Computed values

Nb7Ge [No. 200] was studied in r2SCAN, where its density of states within about 0.2 eV of the Fermi energy equals 0.785 states/eV per atom, its isotropic shear modulus μ (Hill approximation) equals 71.11 GPa, its polycrystalline Young's modulus (Hill) equals 188.2 GPa, its elastic stiffness coefficient c11 equals 273.0 GPa, its elastic stiffness coefficient c12 equals 130.3 GPa and its elastic stiffness coefficient c44 equals 70.94 GPa.